According to PET-MAD scaled to r2SCAN, in a cluster expansion on structures that the potential relaxed and DFT didn't, chalcopyrite zinc germanium phosphide (pair: Ge Zn) has an order–disorder transition temperature from an MLIP-based cluster expansion scaled to DFT of 1910 K, a complete disordering temperature (MLIP-based cluster expansion, scaled to DFT) of 2010 K, a degree of antisite disorder at T = 1000 K from an ML-potential cluster expansion rescaled to DFT of 0.0 % and a chemical ordering energy from a cluster expansion fitted to a machine-learning potential and rescaled to DFT of 99 meV atom⁻¹.
At the HSE level, Ba₃CdTa₂O₉ (barium cadmium tantalate) [No. 164] shows a theoretical band gap Eg of 5.12 eV.
According to r2SCAN+rVV10, SbS2 [C2/m] has a crystal density of 4.29 g/cm^3, a signed distance to the hull of all other phases (positive above) of 6 meV atom⁻¹ and a cohesive energy (E_coh) of 3.22 eV per atom.
At the r²SCAN level, Al₃Hf₃C₅ [No. 194] shows an atomic volume of 11.9 Å³ per atom.